NiBrI, two-dimensional crystal, same cell size and shape as NiClI by WC (remark: doubtful) -> ionization energy 4.8 eV
CdZnSi₄O₁₀ (space group No. 38) by DFT (PBEsol) -> mean electron effective mass 0.40 m_e
zirconium(IV) sulfide, two-dimensional crystal, biaxial in-plane strain ε = +1.5% by GFN1-xTB (tight binding) -> energy relative to the unstrained cell 3.694 meV/atom, mean in-plane stress, positive in tension 0.925 N/m
Ti₆CN₅ (space group No. 10), ε_[010] = -3%, uniaxial by LAK -> density of states within about 0.4 eV of the Fermi level 0.368 states/eV per atom
Ta₂NbN₃ (space group No. 174), biaxially strained by -2% in the (10-10) plane by DFT (PBE) -> volume 11 Å³/atom
MnZnO₂ (space group No. 26), biaxially strained by -1% in the (001) plane by optB88-vdW -> net magnetic moment 1.2 μB/atom
CuAgInSn (space group No. 156), +3% biaxial strain in (10-10), no Poisson relaxation by DFT (PBEsol) -> mean distance to the nearest neighbour 2.640 Å, shortest distance from Cu to its first shell of neighbours 2.603 Å, longest distance from Cu to its first shell of neighbours 2.754 Å
BaZrSi₂O₇ (space group No. 74) by SevenNet-l3i5+D3(BJ) (machine-learned potential) -> shear modulus (Hill average) 95.40 GPa, Young's modulus (Hill average) 249.9 GPa
HfWTi2O8 (space group Imm2) by WC -> computed band gap 0.0 eV
lutetium tantalate (space group No. 119) by HSE06@PBE -> computed band gap 4.5 eV
Li₂TaSbO₆ (space group No. 146) by DFT (LDA) -> volume 10 Å³/atom
Ta₂NbW₂C₅ (space group No. 166), +3% biaxial strain in (0001), no Poisson relaxation by DFT (PBEsol) (remark: doubtful) -> density of states within about 0.2 eV of the Fermi level 0.375 states/eV per atom
LaInSeTe (space group No. 160) by HSE06@PBE -> computed band gap 0.9 eV
Si3N2O3 (space group Cmc21) by MACE-MPA-0 (machine-learned potential) -> bulk modulus 234 GPa
orthorhombic indium monosulfide, biaxially strained by -2.25% in the (001) plane by DFT (PBEsol) -> energy relative to the unstrained cell 7.371 meV/atom, mean in-plane stress, positive in tension -2.378 GPa
HfNiSi₂ (space group No. 51) by DFT (r2SCAN) -> volume 15 Å³/atom